Computed values

1. cobalt (Co) (#194), cleavage fracture on a (0001) plane decorated with Zn_Co substitutional defects, Γ_Zn = 4.78 nm⁻² (1 per 4 primitive 2D cells), cell charge q = 0, cleaved between atomic planes spaced by 1.98 Å: r²SCAN+rVV10 on rescaled PBEsol geometries (remark: not checked against measurements) relaxed cleavage energy (sum over both faces) 4.50 J m⁻²